Computed values

Ba2AlTaO6 (barium aluminum tantalate) in R-3m, rhombohedral, substitutional Zn on the Al site (site 1 of 2), site fraction 1/4 by PBEsol (remark: doubtful) → total spin magnetic moment of the cell 0.252 Bohr magnetons, largest local magnetic moment (spin contribution) 0.027 Bohr magnetons